DFT results

DFT (r2SCAN) run on ordered ScHf0.25Zr0.75N2 (space group R-3m, #166) finished: lightness (L*) = 81, a* coordinate in CIELAB color space = 14, colour coordinate b* = 80, chroma in the CIE L*a*b* colour space = 81
DFT (r2SCAN) run on Bi2Ge3S6 (space group C2/m, #12) finished: mean atoms-in-molecules (AIM) basin volume for Bi = 22.4 Å³, mean atoms-in-molecules (AIM) basin volume for Ge = 20.1 Å³, mean atoms-in-molecules (AIM) basin volume for S = 26.9 Å³
r2SCAN+rVV10 run on PtBaAs (space group I41md, #109) finished: total DOS at the Fermi energy calculated with SOC = 0.51 per eV per atom
r2SCAN+rVV10 run on Sn6P2Se3S (space group C2/m) finished: elastic constant C46 = -7.8 GPa